With r2SCAN shifted to the HSE06 gap, we obtain for Li4OsO5 (space group I4/m) an ordinary refractive index at 589 nm of 2.10 and a refractive index along the c axis at 589 nm of 3.61.
Calculations on CsNaMoBr6 (space group P312) with r2SCAN+U+rVV10 shifted to the HSE06 gap yield an ordinary refractive index at 589 nm of 1.97 and a refractive index along the c axis at 589 nm of 2.17.
Calculations on Li2V2O5F2 (space group Cc) with r2SCAN shifted to the HSE06 gap yield a n(589 nm) at 59° from the a axis of 2.11, a n (E ∥ b, λ = 589 nm) of 2.19 and a refractive index at 27° from [001] at a wavelength of 589 nm of 2.35.
Calculations on NaBi3O4Cl2 (space group Amm2) with r2SCAN shifted to the HSE06 gap+SOC yield an index of refraction for a-polarized light (589 nm) of 2.33, a n (E ∥ b, λ = 589 nm) of 2.34 and a refractive index along the c axis at 589 nm of 2.16.
Calculations on RbAuCl4 (space group C2/c) with r2SCAN+rVV10 shifted to the HSE06 gap yield a refractive index at 8° from [001] at a wavelength of 589 nm of 1.93, a n (E ∥ b, λ = 589 nm) of 2.01 and an index of refraction at 589 nm approximately perpendicular to the bc-plane of 2.13. In the lab, it shows a refractive index of 1.902 (at 589 nm, greatest principal value).
Calculations on Rb3SrCu2Cl9 (space group P-3m1) with r2SCAN+rVV10 shifted to the HSE06 gap yield an ordinary refractive index at 589 nm of 1.46 and a refractive index along the c axis at 589 nm of 2.62.
Calculations on SrY2PdO5 (space group P4/mbm) with r2SCAN shifted to the HSE06 gap yield an ordinary refractive index at 589 nm of 2.12 and a refractive index along the c axis at 589 nm of 2.20.
Calculations on Am2(CN2)Cl2 (space group C2/m) with r2SCAN shifted to the HSE06 gap yield a refractive index at 22° from [001] at a wavelength of 589 nm of 2.50, a n (E ∥ b, λ = 589 nm) of 2.65 and a n(589 nm) at 13° from the a axis of 2.78.
With r2SCAN+U shifted to the HSE06 gap, we obtain for CoGeO3 (cobalt metagermanate) (space group R-3) an ordinary refractive index at 589 nm of 2.02 and a refractive index along the c axis at 589 nm of 2.00.
With r2SCAN shifted to the HSE06 gap, we obtain for SrAc2HfO6 (space group R3) an ordinary refractive index at 589 nm of 2.01 and a refractive index along the c axis at 589 nm of 1.98.
Calculations on K2LiGeCl5 (space group Cmc21) with r2SCAN+rVV10 shifted to the HSE06 gap yield an index of refraction for a-polarized light (589 nm) of 1.82, a n (E ∥ b, λ = 589 nm) of 1.80 and a refractive index along the c axis at 589 nm of 1.84.
Calculations on CsPb2F5 (space group I4/mmm) with r2SCAN shifted to the HSE06 gap+SOC yield an ordinary refractive index at 589 nm of 1.90 and a refractive index along the c axis at 589 nm of 1.81.
With r2SCAN shifted to the HSE06 gap+SOC, we obtain for Cs2RbAu3 (space group P4/mmm) an ordinary refractive index at 589 nm of 3.11 and a refractive index along the c axis at 589 nm of 3.19.
With r2SCAN+rVV10 shifted to the HSE06 gap, we obtain for KHC2O4 (potassium binoxalate) (space group P21/c) a refractive index at 36° from [001] at a wavelength of 589 nm of 1.43, a n(589 nm) at 45° from the a axis of 1.59 and a n (E ∥ b, λ = 589 nm) of 1.72.
With r2SCAN shifted to the HSE06 gap, we obtain for Zn2NI (space group Pnma) an index of refraction for a-polarized light (589 nm) of 2.45, a n (E ∥ b, λ = 589 nm) of 2.51 and a refractive index along the c axis at 589 nm of 2.50.
Calculations on AgMn(SeO4)2 (space group C2/m) with r2SCAN shifted to the HSE06 gap yield a RI at 589 nm (vibration direction 16° from b) of 2.26, a n(589 nm) at 31° from the a axis of 2.52 and a refractive index at 32° from [001] at a wavelength of 589 nm of 2.56.